First-principles data

| Crystal | System | Theory | Remark | Result |
|---|---|---|---|---|
| polar orthorhombic (Pca21) Hf₀.₅Zr₀.₅O₂ with Ce on 6.25% of the cation sites | (001) film at +3% biaxial strain, one quasi-random Hf15Zr15Ce2O64 cell, uniform polarization reversal through the tetragonal structure | r2SCAN+rVV10 | not checked against measurements; the tetragonal structure is no minimum here, so the path may pass by others | energy of the polarization-reversed state with respect to the starting state, for a fixed dopant arrangement 3.1 meV per formula unit; P_s = ΔP/2 along the c axis 38.7 μC/cm² |
| Te-substituted BP (F-43m, 1.56% Te occupancy on the P site, 6.7×10²⁰ cm⁻³) | periodic array of neutral dopants, at the undoped r2SCAN lattice, no spin-orbit coupling | r2SCAN | not checked against measurements | E_F relative to the CB edge 0.192 eV |
| rutile (titanium dioxide) | Os atom occupying a Ti lattice site (Os_Ti), charge +2, spin 1, about C2h symmetry, nucleus: Ti with 6 O at 1.84 to 2.09 Å, 3.05 Å from the atom with the most spin, mean of 2 alike | HSE06 | hardly checked against measurements for such a metal | ⁴⁷Ti isotropic hyperfine coupling constant -5.73 MHz; axial component of the ⁴⁷Ti hyperfine tensor, (A∥ − a_iso)/2 -0.68 MHz |
| monoclinic hafnium oxide | Ti-O pair (Ti_Hf–Oᵢ), charge -1, spin 1/2, about C1 symmetry, nucleus: Hf with 8 O at 2.05 to 2.33 Å, 2.12 Å from the atom with the most spin | PBEsol on HSE06 geometries | this charge is never the stable one | site spin magnetisation (Voronoi-cell integration) -0.010 electrons |